With r²SCAN, we obtain for TaNb3C4 [#65] a shear modulus of 219 GPa and a Young's modulus of 535 GPa.

With r²SCAN, we obtain for Rh2TeO6 [Pnnm] a volume of 11 Å³/atom.

With r2SCAN's bands fitted to HSE06's (with spin-orbit coupling), we obtain for RbNaAl2Bi2Sb6 [#31] (temperature: 600, bands: hse06, carriers: electrons, doping: 19) a band gap of the bands used, in HSE06 with spin-orbit coupling of 0.51 eV.

Calculations on MoSeS [#164] with TASK yield a computed excess of the least direct gap over the band gap in TASK of 0.75 eV.

With r2SCAN, from the optical spectrum, we obtain for Ho3Sc2Al4 [#193] a plasma energy of the free electrons of 2.18 eV.

Calculations on NiAlBO4 [Pnma] with r2SCAN+U yield a magnetic moment of 0.0 μB/atom.

Calculations on ZrSe3 [P21/m] with r²SCAN yield an electronic permittivity by r2SCAN of 9.30.

Calculations on Sr2AlNbO6 [Fm-3m] (wavelength: 193) with HSE06 yield a refractive index at 193 nm on HSE06's bands of 2.13 and a birefringence at 193 nm on HSE06's bands of 0.000.

With AMSET without the carriers' screening of phonons (r2SCAN's bands fitted to HSE06's, with spin-orbit coupling), we obtain for CdSb2I2 [#166] (temperature: 900, bands: hse06, carriers: electrons, doping: 19) a Seebeck coefficient with 10¹⁹ electrons per cm³ at 900 K by AMSET of -437 μV/K, a peak power factor with electrons at 900 K by AMSET of 12.7 μW/(cm K²), a peak power factor with electrons at 900 K by AMSET along the best axis of 18.0 μW/(cm K²), a ratio of the best axis's peak power factor with electrons at 900 K by AMSET to the worst axis's at that doping of 8.2 and a peak figure of merit with electrons at 900 K for an assumed lattice of 0.79.

Calculations on Cu3GeS4 [Pmn21] with HSE06 yield a computed band gap of 0.0 eV.

With r²SCAN, we obtain for K6NaCaSc(CN2)6 [#10] a formation energy of -0.8 eV/atom.

With r2SCAN+rVV10, we obtain for AgCdInS3 (100) [#8] (remark: may be polar) a surface energy of 0.7 J/m2.

With r2SCAN+rVV10, we obtain for TlIn7S8 [#160] a formation energy of -0.6 eV/atom.

Calculations on Cs2Tl8Al10HfGe9O40 [#81] with HSE06 yield an electronic permittivity of 2.68, a lowest optical vibration at Γ of 15 cm⁻¹ and a highest vibration at Γ, with the longitudinal shift of 969 cm⁻¹.

Calculations on Cs2InGaTe4 [#15] with HSE06 yield a computed least direct gap of 2.26 eV.

Calculations on Ni2Zr3S6 [#161] with HSE06 yield a computed band gap of 0.8 eV.